{"formula": "w-aluminum nitride", "case": "Ge-S pair (Ge_Al–S_N), charge -1, spin 1/2, about Cs symmetry, nucleus: N with 4 Al at 1.81 to 2.03 Å, 2.57 Å from the atom with the most spin", "xc": "hybrid DFT (HSE06)", "Np↑ − Np↓ in the atom's PAW sphere [electrons]": 0.013}